neodymium gallium garnet (Nd3Ga5O12): calculated and measured properties

### C44
| source | value | notes |
|---|---|---|
| DFT (r2SCAN) | 84 GPa | calculated |
| lab | 83.81 GPa | garnet, single crystal, 293 K |

### C11
| source | value | notes |
|---|---|---|
| DFT (r2SCAN) | 281 GPa | calculated |
| lab | 277.8 GPa | garnet |

### Bulk modulus
| source | value | notes |
|---|---|---|
| DFT (r2SCAN) | 170 GPa | calculated |
| lab | 166.97 GPa | garnet, cubic, 293 K, adiabatic, from single-crystal elastic constants, ultrasonic pulse |

### Longitudinal speed of sound
| source | value | notes |
|---|---|---|
| DFT (r2SCAN) | 6.55 km/s | calculated |
| lab | 6.487 km/s | garnet, 293 K, Hill average of single-crystal elastic constants, ultrasonic pulse |

### Shear modulus
| source | value | notes |
|---|---|---|
| DFT (r2SCAN) | 83.7 GPa | calculated |
| lab | 83.54 GPa | garnet, cubic, 293 K, Hill average of single-crystal constants, ultrasonic pulse |

### Debye temperature
| source | value | notes |
|---|---|---|
| DFT (r2SCAN) | 514 K | calculated |
| lab | 512.2 K | garnet, cubic, 293 K, from elastic constants, Hill average of single-crystal constants, ultrasonic pulse |
| lab | 513 K | garnet, from elastic constants |